Calculated properties

At the CCSD(T)//ωB97X-D3(BJ) level, the Cl-loss channel forming CFI₂⁻ in DEA to gaseous CFClI₂ (remark: not checked against measurements) shows a 0 K thermochemical threshold energy of 0.58 eV.

According to PBE0-D3(BJ)//ωB97X-D3(BJ), the gas-phase dissociative ionization e⁻ + AsHMe → AsMe⁺ + H + 2 e⁻ (remark: not checked against measurements) has a 0 K thermochemical threshold energy of 11.43 eV.

According to PBE0-D3(BJ)//ωB97X-D3(BJ), the ion-pair process e⁻ + Ir(CO)₃ → [Ir(CO)₂]⁻ + [CO]⁺ + e⁻ (gas phase) (remark: not checked against measurements) has a 0 K thermochemical threshold energy of 13.57 eV.

According to ωB97M-V//ωB97X-D3(BJ), the gas-phase dissociative electron attachment e⁻ + GaMeEt → GaMe + C2H5⁻ (remark: not checked against measurements) has a 0 K thermochemical threshold energy of 1.40 eV.

According to r2SCAN-D4//ωB97X-D3(BJ), the gas-phase dissociative ionization e⁻ + Se(tBu)Cl → SeCl + tBu⁺ + 2 e⁻ (remark: not checked against measurements) has a 0 K thermochemical threshold energy of 9.06 eV.

At the B2GP-PLYP-D3(BJ)//ωB97X-D3(BJ) level, the gas-phase dissociative electron attachment e⁻ + IrCp(PF3) → Ir(PF3) + Cp⁻ (remark: not checked against measurements; a ground state's spin is unsure) shows a 0 K thermochemical threshold energy of 1.48 eV.

According to r2SCAN-D4//ωB97X-D3(BJ), the Cl-loss channel forming AlBr₂⁻ in DEA to gaseous AlClBr₂ (remark: not checked against measurements) has a 0 K thermochemical threshold energy of 2.55 eV.

According to ωB97M-V//ωB97X-D3(BJ), the gas-phase ion-pair formation e⁻ + ZnCpMe → ZnMe⁺ + Cp⁻ + e⁻ (remark: not checked against measurements) has a 0 K thermochemical threshold energy of 8.56 eV.

At the ωB97M-V//ωB97X-D3(BJ) level, the reaction AlH₃(AsH₃)(g) + e⁻ → AlH₃(g) + AsH₃⁺(g) + 2e⁻ (remark: not checked against measurements) shows a 0 K thermochemical threshold energy of 10.13 eV.

According to PBE0-D3(BJ)//ωB97X-D3(BJ), the gas-phase dissociative electron attachment e⁻ + SeCl(NEtMe) → Se(NEtMe) + Cl⁻ (remark: not checked against measurements) has a 0 K thermochemical threshold energy of -0.94 eV.

According to B2GP-PLYP-D3(BJ)//ωB97X-D3(BJ), the gas-phase ion-pair formation e⁻ + WF2Cl2 → WFCl2⁺ + F⁻ + e⁻ (remark: not checked against measurements; a ground state's spin is unsure) has a 0 K thermochemical threshold energy of 9.89 eV.

At the B2GP-PLYP-D3(BJ)//ωB97X-D3(BJ) level, the gas-phase ion-pair formation e⁻ + CuCp(CNMe) → CuCp⁺ + CNMe⁻ (as loosely held pieces) + e⁻ (CNMe: methyl isocyanide) (remark: not checked against measurements) shows a 0 K thermochemical threshold energy of 10.14 eV.

According to B2GP-PLYP-D3(BJ)//ωB97X-D3(BJ), the Br⁻ + NBr₂⁺ ion-pair channel of gas-phase NBr₃ under electron impact (remark: not checked against measurements) has a 0 K thermochemical threshold energy of 7.41 eV.

According to CCSD(T)//ωB97X-D3(BJ), the gas-phase ion-pair formation e⁻ + AlMe2(NH2) → AlMe(NH2)⁺ + CH3⁻ + e⁻ (remark: not checked against measurements) has a 0 K thermochemical threshold energy of 9.94 eV.

According to PBE0-D3(BJ)//ωB97X-D3(BJ), the gas-phase dissociative ionization e⁻ + SnMe3(OCH2CF3) → SnMe3 + OCH2CF3⁺ (rearranged) + 2 e⁻ (remark: not checked against measurements) has a 0 K thermochemical threshold energy of 11.51 eV.

According to PBE0-D3(BJ)//ωB97X-D3(BJ), the gas-phase dissociative electron attachment e⁻ + W(iPr)Cl5 → W(iPr)Cl4⁻ + Cl (remark: not checked against measurements) has a 0 K thermochemical threshold energy of -0.86 eV.

At the B2GP-PLYP-D3(BJ)//ωB97X-D3(BJ) level, the gas-phase dissociative ionization e⁻ + SiF3(NHtBu) → SiF2(NHtBu) + F⁺ + 2 e⁻ (remark: not checked against measurements) shows a 0 K thermochemical threshold energy of 24.34 eV.

At the ωB97M-V//ωB97X-D3(BJ) level, the gas-phase dissociative electron attachment e⁻ + AsH2(iPr) → AsH(iPr)⁻ + H (remark: not checked against measurements) shows a 0 K thermochemical threshold energy of 2.04 eV.

According to PBE0-D3(BJ)//ωB97X-D3(BJ), CF₂CFCF⁺ formation from gas-phase CF₂CFCF₂ (e⁻ + CF₂CFCF₂ → CF₂CFCF⁺ + F + 2e⁻) (parent molecule: pentafluoroallyl radical) (remark: not checked against measurements) has a 0 K thermochemical threshold energy of 13.35 eV.

At the B2GP-PLYP-D3(BJ)//ωB97X-D3(BJ) level, dissociative electron ionisation of an isolated GeCl₂Br₂ molecule giving neutral GeCl₂Br, Br⁺ and 2 outgoing electrons (remark: not checked against measurements) shows a 0 K thermochemical threshold energy of 14.82 eV.

According to PBE0-D3(BJ)//ωB97X-D3(BJ), dissociative electron ionisation of an isolated SnOBr₂ molecule giving neutral SnBr₂, O⁺ and 2 outgoing electrons (remark: not checked against measurements) has a 0 K thermochemical threshold energy of 16.10 eV.

At the r2SCAN-D4//ωB97X-D3(BJ) level, dissociative electron ionisation of an isolated BiF₃ molecule giving neutral BiF₂, F⁺ and 2 outgoing electrons (remark: not checked against measurements) shows a 0 K thermochemical threshold energy of 21.98 eV.

According to CCSD(T)//ωB97X-D3(BJ), the gas-phase dissociative ionization e⁻ + tBuCl → CH3CClCH3⁺ + CH3 + 2 e⁻ (parent molecule: tert-butyl chloride) has a 0 K thermochemical threshold energy of 10.98 eV.

At the ωB97M-V//ωB97X-D3(BJ) level, the H⁻ + WO₂H⁺ ion-pair channel of gas-phase WO₂H₂ under electron impact (remark: not checked against measurements) shows a 0 K thermochemical threshold energy of 11.76 eV.

At the r2SCAN-D4//ωB97X-D3(BJ) level, the gas-phase dissociative ionization e⁻ + SbClBr → SbBr + Cl⁺ + 2 e⁻ (remark: not checked against measurements) shows a 0 K thermochemical threshold energy of 16.27 eV.

At the ωB97M-V//ωB97X-D3(BJ) level, the H-loss channel forming GaH(AsH₃)⁻ in DEA to gaseous GaH₂(AsH₃) (remark: not checked against measurements) shows a 0 K thermochemical threshold energy of 1.62 eV.

According to r2SCAN-D4//ωB97X-D3(BJ), the gas-phase dissociative ionization e⁻ + c-C4F6 → C4F5 (SMILES F[C]1C(F)=C(F)C1(F)F) + F⁺ + 2 e⁻ (parent molecule: hexafluorocyclobutene) has a 0 K thermochemical threshold energy of 22.29 eV.

At the B2GP-PLYP-D3(BJ)//ωB97X-D3(BJ) level, the gas-phase ion-pair formation e⁻ + Ni(OH)(Me-amd) → Ni(OH)⁺ + Me-amd⁻ + e⁻ (Me-amd: N,N'-dimethylacetamidinato) (remark: not checked against measurements) shows a 0 K thermochemical threshold energy of 10.49 eV.

According to PBE0-D3(BJ)//ωB97X-D3(BJ), the gas-phase dissociative electron attachment e⁻ + MoCp2H → MoCpH⁻ + Cp (remark: not checked against measurements) has a 0 K thermochemical threshold energy of 4.02 eV.

At the CCSD(T)//ωB97X-D3(BJ) level, the gas-phase dissociative electron attachment e⁻ + InEt → In + C2H5⁻ (remark: not checked against measurements) shows a 0 K thermochemical threshold energy of 2.18 eV.

According to B2GP-PLYP-D3(BJ)//ωB97X-D3(BJ), the gas-phase dissociative electron attachment e⁻ + Rh(EtCp)(CO)2 → Rh(CO)2⁻ + EtCp (remark: not checked against measurements) has a 0 K thermochemical threshold energy of 1.60 eV.

At the r2SCAN-D4//ωB97X-D3(BJ) level, the gas-phase ion-pair formation e⁻ + SiHClBr2 → SiHClBr⁺ + Br⁻ + e⁻ (remark: not checked against measurements) shows a 0 K thermochemical threshold energy of 8.34 eV.